| Crystal | System | Method | Remark | Rh 3d5/2 binding energy (referenced to the Fermi level, calibrated to one measured line) [eV] | XPS chemical shift of Rh 3d5/2 from the substrate component [eV] | Rh 3d5/2 initial-state shift vs. the substrate line [eV] | ΔBE_final(Rh 3d5/2) vs. substrate peak [eV] |
|---|---|---|---|---|---|---|---|
| clean Rh(111) | surface Rh atom (bonded to 9 Rh, and to Ga of the adsorbate; level with the adsorbate-free surface's top heavy atom; one of 2 alike) beside reacted GaCl3 (split into ClGa (on Rh) and 2 × Cl (on Rh)), coverage 1.01 per nm² | r2SCAN ΔSCF on r2SCAN+rVV10 geometries | its lab check passed, but had no case like this; other products may be lower | 306.79 | -0.43 | -0.56 | 0.13 |